Calculated properties

P3N3Br3F3 [Cmc21] by r2SCAN+D4 -> magnetic moment per atom 0.0 μ_B/atom
lead metasilicate (PbSiO$_{3}$) [P2$_{1}$/c] by r2SCAN meta-GGA -> magnetic moment per atom 0.0 μ_B/atom
GaAl(BO3)2 [P2/c] by HSE06 hybrid DFT -> magnetic moment per atom 0.0 μ_B/atom
ScTi$_{3}$Fe$_{8}$ [P3m1] by r2SCAN meta-GGA -> magnetic moment per atom 1.2 μ_B/atom
CsRbAu$_{2}$ [Cmcm] by DFT (PBE) -> magnetic moment per atom 0.0 μ_B/atom
TlAgS$_{2}$ [I$\bar{4}$2d] by r2SCAN+rVV10 -> magnetic moment per atom 0.0 μ_B/atom
Mn3FeSe5 [P1] by HSE06 hybrid DFT -> magnetic moment per atom 1.0 μ_B/atom
CuMn$_{2}$F$_{6}$ [C2] by r2SCAN meta-GGA -> magnetic moment per atom 0.3 μ_B/atom
TlCr$_{4}$VS$_{8}$ [C2/m] by r2SCAN meta-GGA -> magnetic moment per atom 0.7 μ_B/atom
NiVReO$_{6}$ [P4$_{2}$nm] by r2SCAN meta-GGA -> magnetic moment per atom 0.0 μ_B/atom
CsPrS2 [P63/mmc] by DFT (PBE) (remark: 4f moments left out) -> magnetic moment per atom 0.0 μ_B/atom
Rb3CdAsBr2 [R3m] by r2SCAN meta-GGA -> magnetic moment per atom 0.0 μ_B/atom
LaLu$_{3}$O$_{6}$ [Pmc2$_{1}$] by DFT (PBE) -> magnetic moment per atom 0.0 μ_B/atom
Pb$_{2}$GaSbO$_{6}$ [Fm$\bar{3}$m] by r2SCAN meta-GGA -> magnetic moment per atom 0.0 μ_B/atom
B20 cobalt monosilicide by DFT-LDA -> magnetic moment per atom 0.0 μ_B/atom
Sr$_{7}$Fe$_{2}$Se$_{10}$ [C2/m] by r2SCAN meta-GGA -> magnetic moment per atom 0.0 μ_B/atom